Calculated properties

Within ωB97M-V/SMD//B3LYP-D4, the third oxidation transition state of the Al-P bond in the AlP model cluster Al(OH)2(H2O)-PH2 with aqueous H2O2 (3 further explicit waters, etchant at 1 mol/L, multistep oxidation; at this point: 2 H transfers) is found to have a Wiberg bond index of the Al–P bond to the leaving group of 0.31, a charge of the central Al in Knizia's intrinsic atomic orbital scheme of 1.36 e and a leaving-phosphorus IAO charge of 0.18 e.